* C18H10I2O2S2 (#14): DFT (LDA) (remark: doubtful: it includes the strain energy of another functional's geometry) formation energy from the elements -0.1 eV atom⁻¹
* SnCdBr6 (#148), with the lattice vectors of CdOsBr6: vdW-DF-cx calculated smallest direct gap 0.915 eV
* Pt3PdSi4 (#2): rMS-RPBEl (remark: doubtful: it includes the strain energy of another functional's geometry) formation energy from the elements -0.7 eV atom⁻¹
* Be2Cd3Se4Te (#44): DFT-r2SCAN average volume per atom 24 Å³ per atom